Calculated properties

| crystal | space group | case | method | remark | result |
|---|---|---|---|---|---|
| gas-phase ion-pair formation e⁻ + SeH(vinyl) → Se(vinyl)⁺ (rearranged) + H⁻ + e⁻ | - | - | PBE0-D3(BJ)//ωB97X-D3(BJ) | not checked against measurements; a ground state's spin is unsure | thermochemical onset at 0 K 10.91 eV |
| AlN(10-10) surface without adsorbates | - | reaction GaCl(g) → GaCl* (adsorption of a growth species), cell cross-section 1.23 nm² parallel to the surface | RPBE//r2SCAN+rVV10 | not checked against measurements | energy of the adsorbed system relative to the separated surface and adsorbate -1.76 eV |
| alpha-alumina | - | palladium dopant on an aluminum site (Pd_Al), most stable configuration of each charge state | DD-r2SCAN | the supercell may bias an open shell's anisotropy; not checked against measurements | minimum principal component of the elastic dipole tensor, charge state -1, Fermi level at the valence band maximum (positive for expansion) 11.5 eV; intermediate principal component of the defect elastic dipole in charge state -1, Fermi energy at the valence-band maximum, positive for a defect that expands the host 22.2 eV; largest principal value of the elastic dipole tensor in charge state -1 with the Fermi level at the VBM (positive for lattice expansion) 22.2 eV |
| unsupported (100) nanosheet comprising 6 cationic layers of orthorhombic Pca21-Hf0.5Zr0.5O2 | - | polar axis [001], Hf planes alternating with Zr planes, NH-for-O substitution at a coverage of 2 per 26 Å² on each surface | HSE06 on r2SCAN+rVV10 geometries | not checked against measurements; sensitive to the arrangement of H | vacuum-level shift on going from the negatively to the positively polarised face -0.18 eV; ΔIP vs. bare film (bulk VBM reference, mean of both surfaces) -2.08 eV |
| substitutional defect Zn_Mo in an unsupported 2H-MoSe2 sheet one monolayer thick | - | - | r2SCAN+rVV10 | a lower bound, as the guest's own compounds aren't counted; not checked against measurements | uncharged-defect formation energy (Mo-rich, μ_Zn from bulk hcp Zn) 4.50 eV; uncharged-defect formation energy (Se-rich, μ_Zn from bulk hcp Zn) 2.45 eV |
| Lu5NiPb3 | P6_3/mcm, #193 | r2SCAN-relaxed structure | LAK | - | (ρ₀λ)_a, constant mean free path 29.2 ×10⁻¹⁶ Ω m²; product of bulk resistivity and electron mean free path for current along c, with constant mean free path 16.3 ×10⁻¹⁶ Ω m²; ρλ product (constant mean free path, from the direction-averaged conductivity) 23.1 ×10⁻¹⁶ Ω m² |
| zinc-blende phase of AlN in which zinc substitution for 12.5% of the cations is compensated by vacancies on 4.17% of the nitrogen sublattice | - | fully relaxed, single Al42Zn6N46 SQS | r2SCAN+rVV10 | - | effective coordination of Al atoms 3.9; mean bond length of aluminum atoms 1.884 Å; effective coordination of Zn atoms 3.3; mean bond length of zinc atoms 1.970 Å; effective coordination of N atoms 3.9; mean bond length of nitrogen atoms 1.892 Å |
| cubic Y2O3 | Ia-3 | F on O's site, charge 0, spin 1/2, about C1 symmetry, nucleus: Y with 6 O at 2.24 to 2.37 Å, 3.72 Å from the atom with the most spin | DD-PBE0 on HSE06 geometries | hardly checked against measurements for such a metal; this charge is never the stable one; the orbital term is left out, and may be large; the isotropic part lacks core polarization | A_iso(⁸⁹Y) -21.3 MHz; A_dip(⁸⁹Y) (A∥ = A_iso + 2A_dip) -2.74 MHz |
| gas-phase dissociative ionization e⁻ + InH2(tBu) → InH2⁺ + tBu + 2 e⁻ | - | - | CCSD(T)//ωB97X-D3(BJ) | not checked against measurements | thermochemical onset at 0 K 8.98 eV |
| amorphous InGaZnO_x (In/Ga/Zn molar ratio 1/4/1) | - | O atom (bonded to 1 In and 2 Ga; 2.59 Å from the defect) at an O vacancy holding one H (charge +1; as H on metal; the missing O was bonded to 3 Ga; nearest metals Ga at 1.8 Å, Ga at 2.3 Å, Ga at 2.8 Å, Ga at 3.0 Å and Ga at 3.1 Å) | LAK on r2SCAN geometries | such values missed their lab check; a learned potential made the glass | ¹⁷O quadrupole coupling C_Q (eQV_zz/h) 6.16 MHz |
| alpha-gallium nitride | - | iron-vacancy pair (Fe_Ga–V_N), charge +2, spin 2, about Cs symmetry, nucleus: Ga with 4 N at 1.94 to 1.97 Å, 3.03 Å from the atom with the most spin, mean of 2 alike | r2SCAN on HSE06 geometries | - | e²qQ/h for ⁶⁹Ga 6.56 MHz; Voronoi spin population of the atom 0.008 electrons |
| HCOO* on Ir(211) | - | 1.09 nm² of surface per periodic cell | RPBE//rev-vdW-DF2 | - | coverage-dependent average formation energy per adsorbate, θ = 0.9 nm⁻², relative to H2O, CH4 and H2 in the gas phase 1.18 eV; coverage-dependent average formation energy per adsorbate, θ = 2.7 nm⁻², relative to H2O, CH4 and H2 in the gas phase 1.20 eV; coverage-dependent average formation energy per adsorbate, θ = 3.7 nm⁻², relative to H2O, CH4 and H2 in the gas phase 1.46 eV; coverage-dependent average formation energy per adsorbate, θ = 4.6 nm⁻², relative to H2O, CH4 and H2 in the gas phase 1.61 eV; coverage-dependent average formation energy per adsorbate, θ = 5.5 nm⁻², relative to H2O, CH4 and H2 in the gas phase 1.71 eV; coverage-dependent average formation energy per adsorbate, θ = 7.3 nm⁻², relative to H2O, CH4 and H2 in the gas phase 2.23 eV |